r²SCAN+rVV10 shifted to the HSE06 gap predicts that Cs₂CuPuI₆ (#12) has a n_∞ of 1.95, an optical dielectric constant of 3.81, an index of refraction at 589 nm of 2.02, an optical anisotropy Δn in the long-wavelength limit of 0.056, a Δn at 589 nm of 0.096 and a direct optical absorption onset E_onset at 1 μm⁻¹ of 2.64 eV.
r2SCAN gives Zr2TiAgC (P4/mmm) an occupation n_4d per Zr atom of 3.0, a centre of gravity of the occupied Zr 4d states with respect to the Fermi energy of -2.06 eV, an occupation n_3d per Ti atom of 2.7, a centre of gravity of the occupied Ti 3d states with respect to the Fermi energy of -1.68 eV, an occupation n_4d per Ag atom of 9.7 and a centre of gravity of the occupied Ag 4d states with respect to the Fermi energy of -4.81 eV.
r2SCAN gives CsRb₂Au₃ (#123) a calculated minimum direct band gap with spin-orbit coupling of 1.39 eV.
r2SCAN gives ScWB₄ (#191) a Bader partial charge averaged over Sc sites of 1.51 e, a Bader partial charge averaged over W sites of 1.19 e and a Bader partial charge averaged over B sites of -0.68 e.
r²SCAN+rVV10 predicts that KTcBrCl6 (C2) has a Tc quadrupolar coupling constant C_Q (absolute value) of 25.1 MHz, a position of the highest-frequency peak in the technetium NQR spectrum of 4.19 MHz, an electric field gradient V_zz at Br of 129 ×10²¹ V/m², a η_Q(Br) of 0.02, a Br quadrupolar coupling constant C_Q (absolute value) of 965 MHz and a position of the highest-frequency peak in the bromine NQR spectrum of 482 MHz.
r2SCAN gives Nb2FePt (P4/mmm) a Nb 4d partial density of states at the Fermi level per eV per Nb atom of 0.71, a Fe 3d partial density of states at the Fermi level per eV per Fe atom of 0.67 and a Pt 5d partial density of states at the Fermi level per eV per Pt atom of 0.24.
r2SCAN predicts that Sr₃Ga₉Al₂ (#71) has a density of states at the Fermi energy of 0.35 per eV per atom.
r²SCAN+rVV10 gives SiPI (#29) a calculated minimum vertical gap between the valence and conduction bands of 2.58 eV and a calculated band-gap energy (incl. SOC) of 2.12 eV.